Computed values

Crystal & Space group & System & Method & Result \\
\hline
orthorhombic OsB$_2$ (osmium diboride) & Pnma, orthorhombic & - & HSE & formation energy -0.2 eV per atom \\
orthorhombic AgAlSe$_2$ (silver aluminium selenide) & Pna2$_1$, orthorhombic & - & r2SCAN+rVV10 & compression modulus 61 GPa \\
trigonal TlGeAs & P$\bar{3}$m1, trigonal & - & r2SCAN+rVV10 & principal plasma energy ratio ħω_p,mid/ħω_p,max 1; solar absorptance α$_s$ (flat surface) 45 %; visible light transmittance of a film 10 nm thick 33 %; −Re(ε)/Im(ε) at a wavelength of 1064 nm 0.71; reflectivity at 1064 nm 70 %; reflectance contrast between polarisations at 1064 nm 7 points \\
rhombohedral Pb$_7$Ti$_4$Sn$_3$O$_{21}$ & R3, rhombohedral & - & Meep, on r2SCAN with the gap of HSE06 & metalens zone efficiency at 633 nm 56 % \\
triclinic KNaSnSi$_3$As$_6$ & P$\bar{1}$, triclinic & - & HSE & calculated VBM–CBM gap 1.3 eV \\
Ti8O13 & R-3 & - & HSE06, on the structure from r2SCAN+U & ε$_{inf}$ 5.32 \\
Fr2SiO3 & C2/m & temperature: 300 & Boltzmann equation in r2SCAN & average relative linewidth ⟨Γ/ω⟩ at 300 K from the r2SCAN phonon Boltzmann equation 8.90 % \\
monoclinic TbScSe$_2$ & C2/m, monoclinic & - & r²SCAN & compression modulus 87 GPa \\
triclinic MgSc$_5$Ti$_{13}$N$_{20}$ & P1, triclinic & wavelength: 633, thickness: 10 & r²SCAN & CIELAB yellow-blue coordinate b* -9; CIELAB chroma C*$_{ab}$ 10; solar absorptance α$_s$ (flat surface) 51 %; visible light transmittance of a film 10 nm thick 70 %; width of the photon-energy range with indefinite permittivity 0.00 eV; reflectance contrast between polarisations at 633 nm 9 points \\
orthorhombic AlGe$_2$P & Pmm2, orthorhombic & - & r²SCAN & compression modulus 80 GPa \\
Cu6HfO8 & Fm-3m & temperature: 300, grain: 50 & Boltzmann equation in PET-OMat, on a structure that the potential relaxed and DFT didn't & mean phonon thermal conductivity κ$_{ph}$ at 300 K from the Peierls-Boltzmann equation with a learned interatomic potential 8.40 W/(m·K); phonon thermal conductivity in the direction of highest conductivity at 300 K from Boltzmann transport calculations with an ML potential 8.40 W/(m·K); smallest eigenvalue of κ$_{lat}$ (ML potential, phonon BTE, T = 300 K) 8.40 W/(m·K); lattice thermal conductivity anisotropy ratio κ$_{max}$/κ$_{min}$ at 300 K (BTE, machine-learned potential) 1.00; directionally averaged lattice thermal conductivity κ$_L$ of the isotopically pure crystal at 300 K from the phonon BTE with an ML potential 8.47 W/(m·K); average fractional linewidth Γ/ω at T = 300 K from the phonon BTE with an ML potential 2.33 % \\
monoclinic MnFeSi$_2$ & P2$_1$, monoclinic & double counting: fixed, bands: r2scan, kelvin: 600 & r2SCAN+DMFT at 600 K with a fixed double counting & relative resistivity variation (assumed scattering rate 1/τ → 0.1/τ) 54 % \\